First-principles data

Within r²SCAN, a neutral molybdenum vacancy defect in TiMoAlN [P-3m1] (pure-element reservoirs, 32-atom supercell) is found to have an E_f of 0.50 eV.